| Formula | System | Theory | Remark | Hf 4f7/2 core-level shift with respect to the substrate line [eV] |
|---|---|---|---|---|
| hydroxylated monoclinic HfO2(-111), with 2.3 terminal OH and 2.3 bridging OH per nm² | surface Hf atom (bonded to 6 O, and to F of the adsorbate; 1.8 Å below the adsorbate-free surface's top heavy atom) beside intact adsorbed XeF2, coverage 0.76 per nm² | HSE06 ΔSCF on r2SCAN+rVV10 geometries | its lab check passed, but had no case like this; at best metastable, as a reacted form is lower; less sure for a transition metal in a compound | 0.25 |